Computed values

NpP₃Zn₃ (space group P6₃/mmc) by r2SCAN meta-GGA -> resistivity–mean free path product along the worst axis 934 ×10⁻¹⁶ Ω m², degree of spin polarization of the current 100 %
cubic elpasolite Cs₂F₆KY by r2SCAN meta-GGA -> bulk modulus B 34 GPa